{"formula": "Ta2TiB6", "sg": "#191", "xc": "r2SCAN", "ΔHf [eV atom⁻¹]": -0.86}
{"formula": "Pt3PdCa4", "sg": "#123", "xc": "r2SCAN", "ΔHf [eV atom⁻¹]": -0.87}
{"formula": "TaCoTlS3", "sg": "#11", "xc": "r2SCAN", "ΔHf [eV atom⁻¹]": -0.84}
{"formula": "Pd2Cu3", "sg": "C2/m", "xc": "r2SCAN", "ΔHf [eV atom⁻¹]": -0.10}
{"formula": "SnPd7P2Te2", "sg": "#139", "xc": "r2SCAN", "ΔHf [eV atom⁻¹]": -0.45}
{"formula": "V2FeNaO7", "sg": "#5", "xc": "r²SCAN+U", "ΔHf [eV atom⁻¹]": -2.22}
{"formula": "NiCs2H4", "sg": "#139", "xc": "r2SCAN", "ΔHf [eV atom⁻¹]": -0.25}
{"formula": "cubic MoF6", "xc": "r²SCAN+rVV10", "ΔHf [eV atom⁻¹]": -2.66}
{"formula": "CsPbMoF6", "sg": "Imma", "xc": "r²SCAN+U", "ΔHf [eV atom⁻¹]": -2.79}
{"formula": "Li3YbSb2", "sg": "P-3m1", "xc": "r2SCAN", "ΔHf [eV atom⁻¹]": -0.89}
{"formula": "green phase CuGd2BaO5", "xc": "r²SCAN+U", "ΔHf [eV atom⁻¹]": -2.99}
{"formula": "LiB2N2H11", "sg": "#14", "xc": "r²SCAN+rVV10", "ΔHf [eV atom⁻¹]": -0.38}
{"formula": "Al5NbTi2", "sg": "#139", "xc": "r2SCAN", "ΔHf [eV atom⁻¹]": -0.43}
{"formula": "ZnPtCoMn", "sg": "#216", "xc": "r2SCAN", "ΔHf [eV atom⁻¹]": -0.37}
{"formula": "Zn2CdNaF8", "sg": "#82", "xc": "r2SCAN", "ΔHf [eV atom⁻¹]": -2.36}
{"formula": "BiInO3", "sg": "Pcca", "xc": "r2SCAN", "ΔHf [eV atom⁻¹]": -1.50}